* trigonal Rb4PtPdC4(11-20) (P-3m1), film 5.3 angstroms in thickness: GGA-PBEsol valence band maximum below the vacuum level 1.41 eV
* monoclinic Al4P2AsSb(010) (Cm), film 8.1 angstroms in thickness: PBE+D3(BJ) valence band maximum below the vacuum level 5.17 eV
* 4H-silicon carbide(10-10), 5.3-Å-thick slab passivated with hydrogen: RPBE valence band maximum below the vacuum level 5.06 eV
* rhombohedral WSSe (R3m), nanosheet, 2-layer slab: r2SCAN+rVV10 (remark: doubtful) valence band maximum below the vacuum level 5.81 eV